Simulation summary

[r2SCAN+rVV10//rev-vdW-DF2] reaction Ru(tmm)(CO)3* → Ru(tmm)(CO)2* + CO* on Ru(10-11), tmm: trimethylenemethane (remark: this method puts whole depositions too far uphill): reaction energy at infinite separation of the adsorbed species = -0.85 eV